At the r²SCAN level, the (010) face of Ca₃Pd₂Au in No. 65 (slab thickness = 22.2 Å) shows an average nearest-neighbour interatomic distance of 2.986 angstrom, a separation of the film's two opposite outermost atomic planes of 20.24 angstrom and a shortest interatomic distance of 2.878 angstrom.
At the HSE06 level, the (110) surface of Sr2Ta2O7 in C2/m (5.6 Å film) shows an average nearest-neighbour interatomic distance of 1.948 angstrom, a separation of the film's two opposite outermost atomic planes of 4.584 angstrom and a shortest interatomic distance of 1.821 angstrom.
According to r²SCAN, the (100) face of Mg₄ScSe₅ in No. 139 (slab thickness = 5.8 Å) has an average nearest-neighbour interatomic distance of 2.661 angstrom, a separation of the film's two opposite outermost atomic planes of 3.928 angstrom and a shortest interatomic distance of 2.588 angstrom.
At the r²SCAN level, the (110) face of Au₃Ag₂ in No. 83 (slab thickness = 4.5 Å) shows an average nearest-neighbour interatomic distance of 2.781 angstrom, a separation of the film's two opposite outermost atomic planes of 3.283 angstrom and a shortest interatomic distance of 2.738 angstrom.
At the HSE06 level, the (112̄0) face of HgZn₃S₃Te in No. 156 (slab thickness = 10.0 Å) shows an average nearest-neighbour interatomic distance of 2.371 angstrom, a separation of the film's two opposite outermost atomic planes of 9.071 angstrom and a shortest interatomic distance of 2.241 angstrom.
According to HSE06, the (010) face of SrLaCuTe₃ in No. 11 (slab thickness = 6.6 Å) has an average nearest-neighbour interatomic distance of 2.847 angstrom, a separation of the film's two opposite outermost atomic planes of 5.672 angstrom and a shortest interatomic distance of 2.573 angstrom.
According to HSE06, the (100) face of VAlO₃ in No. 11 (slab thickness = 19.6 Å) (remark: not the ground state) has an average nearest-neighbour interatomic distance of 1.834 angstrom, a separation of the film's two opposite outermost atomic planes of 18.78 angstrom and a shortest interatomic distance of 1.723 angstrom.
According to PBEsol, the (010) surface of CrNiP in Pnma (5.2 Å film) (remark: not the ground state) has an average nearest-neighbour interatomic distance of 2.238 angstrom, a separation of the film's two opposite outermost atomic planes of 3.628 angstrom and a shortest interatomic distance of 2.168 angstrom.
According to HSE06, the (110) face of chalcopyrite BeGeN₂ (slab thickness = 4.4 Å) has an average nearest-neighbour interatomic distance of 1.687 angstrom, a separation of the film's two opposite outermost atomic planes of 3.012 angstrom and a shortest interatomic distance of 1.608 angstrom.
At the PBEsol level, a thin (110)-oriented layer of SrTcO₃ (around 10 Å in thickness, indices relative to the ordered structure's axes, outermost O exchanged for Se) shows an average nearest-neighbour interatomic distance of 2.028 angstrom, a vertical distance between the top and bottom atoms of 10.32 angstrom and a shortest interatomic distance between a substituted site and the remainder of the film of 2.340 angstrom.
According to HSE06, the (010) surface of LaBrI2 in P21/m (11.4 Å film) has an average nearest-neighbour interatomic distance of 3.134 angstrom, a separation of the film's two opposite outermost atomic planes of 9.915 angstrom and a shortest interatomic distance of 2.930 angstrom.
At the PBEsol level, the (110) face of Pt₃Ni₅ in No. 123 (slab thickness = 3.8 Å) shows an average nearest-neighbour interatomic distance of 2.415 angstrom, a separation of the film's two opposite outermost atomic planes of 1.898 angstrom and a shortest interatomic distance of 2.322 angstrom.